At the PBEsol+U level, Cs2Ni3Se4(110) surface (Fmmm) (d_slab = 10.8 Å) (remark: doubtful: it includes the strain energy of another functional's geometry) shows a surface energy of 0.77 J/m².